When W at a Σ = 11 (113)[1-10] symmetric tilt GB in body-centred cubic Mo (one solute atom per 0.99 nm²) is calculated with DFT-PBEsol (remark: the same calculation in r2SCAN missed its lab check), the energy change on moving the solute from a substitutional site in bulk Mo to the most stable segregation site is 0.01 eV.